r2SCAN+rVV10//rev-vdW-DF2 gives the elementary step cyclo[C(CC)CCHCCHCH]* + O* -> cyclo[C(CC)CCCCHCH]* + OH* on the Ru(10-11) surface (remark: the same calculation in rev-vdW-DF2 missed its lab check) an activation barrier from the separately adsorbed reactants of 1.69 eV.
r2SCAN+rVV10//rev-vdW-DF2 gives the reaction Mo(CH2CHCHCH2)2* + O* → Mo(CH2CHCHCH2)* + CH2CHCH(CH2)O* on Mo(110) (remark: the same calculation in rev-vdW-DF2 missed its lab check; a lower path, on which other bonds change too, may exist; the barrier may be too low, as DFT didn't follow the whole path; the barrier may be far too high, as the path may not begin at the reactant's lowest pose) an activation barrier from the separately adsorbed reactants of 3.12 eV.